DFT (PBEsol) gives LuTaPtZn (P4mm) an atomic volume of 17.8 A^3/atom.